Computed values

the reaction MoO2F2* → MoOF2* + O* on Mo(110) precovered with 10.7 O per nm², 1.12 nm² cell by RPBE//rev-vdW-DF2 (remark: the layer has a lower arrangement that the search missed; the barrier may be far too high, as the path may not begin at the reactant's lowest pose; the layer rearranges into a higher form than its reference, and a lower one may exist) -> apparent activation energy relative to the gas-phase reactant 0.38 eV
reaction Ru(Me-amd)2(CO)2* → Ru(Me-amd)2(CO)* + CO* on Ru(10-15) precovered with 10.6 B per nm², 1.69 nm² cell, Me-amd: N,N'-dimethylacetamidinate by optB88-vdW//rev-vdW-DF2 (remark: the same calculation in rev-vdW-DF2 missed its lab check on clean surfaces' barriers; the barrier may be far too high, as the path may not begin at the reactant's lowest pose; the saddle has no imaginary mode on a rigid slab; the surface itself rearranges; the search may have missed a lower arrangement of the layer) -> apparent activation energy relative to the gas-phase reactant -2.92 eV